[r2SCAN+rVV10] HgRb2I2F2 in I4/mmm, #139: electron mass (in the ab plane) = 0.68 m_e, electron mass (along c) = 0.29 m_e
[r²SCAN] Ga2SrAs2O7 in R32, #155: electron mass (in the ab plane) = 1.1 m_e
[r2SCAN+rVV10] magnesium manganese telluride (Mg3MnTe4) in Pmn2_1, #31: electron mass (along c) = 4.4 m_e, electron mass (along b) = 6.4 m_e, electron mass (along a) = 10 m_e
[r2SCAN+rVV10] C14H14Br2O2Se in P-1, #2: electron mass (along [101]) = 2.1 m_e, electron mass (at 24° from [10−1]) = 19 m_e
[r2SCAN+rVV10] AgO4F in C2/m, #12: electron mass (at 10° from [101]) = 1.3 m_e, electron mass (along b) = 1.5 m_e, electron mass (at 20° from [10−1]) = 2.2 m_e
[r2SCAN+rVV10] C13H12ClNO3S in P-1, #2: electron mass (at 8° from [011]) = 10 m_e, electron mass (at 15° from [01−1]) = 12 m_e
[r2SCAN+rVV10] sodium tin chloride (Na2Sn3Cl8) in C2/m, #12: electron mass (along b) = 0.48 m_e, electron mass (at 7° from c) = 0.59 m_e, electron mass (at 7° from the normal to the bc plane) = 2.1 m_e
[r²SCAN] sodium thallium fluoride (Na6TlF12) in R-3, #148: electron mass (in the ab plane) = 3.8 m_e, electron mass (along c) = 3.3 m_e
[r²SCAN] Li7AsN4 in P4_2/nmc, #137: electron mass (in the ab plane) = 0.36 m_e, electron mass (along c) = 1.2 m_e
[r2SCAN+rVV10] Hg3GeTe2F6 in P-3m1, #164: electron mass (in the ab plane) = 0.66 m_e, electron mass (along c) = 0.38 m_e
[r2SCAN+rVV10] La2GeBrCl in P3m1: electron mass (in the ab plane) = 0.34 m_e, electron mass (along c) = 0.82 m_e
[r²SCAN] magnesium manganese nitride (MgMnN2) in R-3m, #166: electron mass (in the ab plane) = 1.3 m_e, electron mass (along c) = 6.4 m_e
[r2SCAN+rVV10] calcium europium bismuth oxide (Ca3EuBi2O) in I4mm, #107: electron mass (in the ab plane) = 0.13 m_e, electron mass (along c) = 1.2 m_e
[r2SCAN+rVV10] rubidium cerium mercury selenide (RbCeHgSe3) in Cmcm, #63: electron mass (along a) = 0.23 m_e, electron mass (along c) = 0.27 m_e, electron mass (along b) = 0.42 m_e
[r2SCAN+rVV10] C12H12ClNO5 in P2_1, #4: electron mass (along a) = 4.2 m_e, electron mass (along b) = 4.4 m_e, electron mass (normal to the ab plane) = 9.7 m_e
[r2SCAN+rVV10] HgGaAlTe4 in I-4: electron mass (in the ab plane) = 0.24 m_e, electron mass (along c) = 0.60 m_e
[r2SCAN+rVV10] CeTeCl in P4/nmm, #129: electron mass (in the ab plane) = 1.2 m_e, electron mass (along c) = 2.7 m_e
[r2SCAN+U] Ra2FeWO6 in I4/mmm: electron mass (in the ab plane) = 1.6 m_e, electron mass (along c) = 1.0 m_e
[r2SCAN+rVV10] C7H13N3O3 in P-1: electron mass (at 20° from [011]) = 2.1 m_e, electron mass (at 20° from b) = 5.5 m_e, electron mass (at 10° from the normal to the bc plane) = 12 m_e
[r2SCAN+rVV10] Bi2O2BrCl in P4mm, #99: electron mass (in the ab plane) = 0.29 m_e, electron mass (along c) = 0.85 m_e
[r2SCAN+U] Na3CrP2O8 in C2/m, #12: electron mass (along b) = 9.4 m_e
[r2SCAN+U] beta-Co2As2O7: electron mass (at 35° from c) = 0.35 m_e, electron mass (along b) = 0.40 m_e, electron mass (at 35° from the normal to the bc plane) = 0.43 m_e
[r²SCAN] CsKBiF6 in P-31c: electron mass (in the ab plane) = 3.1 m_e, electron mass (along c) = 3.4 m_e
[r2SCAN+U] NaIn2VF6 in R-3m: electron mass (in the ab plane) = 13 m_e, electron mass (along c) = 29 m_e
[r2SCAN+rVV10] Na3MgIn3Cl8 in R-3m: electron mass (in the ab plane) = 0.58 m_e, electron mass (along c) = 0.79 m_e
[r²SCAN] ErNaP2S6 in P-1, #2: electron mass (at 7° from [01−1]) = 0.63 m_e, electron mass (at 10° from [1−1−1]) = 1.6 m_e, electron mass (at 23° from [111]) = 1.8 m_e
[r2SCAN+U+rVV10] nickel gold fluoride (NiAu2F8) in C2, #5: electron mass (along a) = 1.3 m_e, electron mass (along b) = 2.3 m_e
[r2SCAN+rVV10] C13H14ClN3O2 in P2_1, #4: electron mass (along b) = 4.1 m_e, electron mass (at 9° from the normal to the ab plane) = 7.9 m_e, electron mass (at 9° from a) = 30 m_e
[r2SCAN+rVV10] Fr2GaAlSe4 in C2: electron mass (at 9° from the normal to the ab plane) = 0.25 m_e, electron mass (at 9° from a) = 0.29 m_e, electron mass (along b) = 0.37 m_e
[r²SCAN] CuLi2SiS4 in Pmn2_1, #31: electron mass (along a) = 5.1 m_e, electron mass (along c) = 12 m_e, electron mass (along b) = 24 m_e
[r2SCAN+U] sodium aluminum chromium oxide (Na2AlCrO4) in P2/m, #10: electron mass (along b) = 1.4 m_e, electron mass (at 2° from a) = 1.9 m_e, electron mass (at 2° from the normal to the ab plane) = 6.1 m_e
[r2SCAN+rVV10] CdSb2H4F16 in P-1: electron mass (at 5° from the normal to the bc plane) = 0.73 m_e, electron mass (at 5° from [011]) = 0.76 m_e, electron mass (at 23° from [01−1]) = 0.85 m_e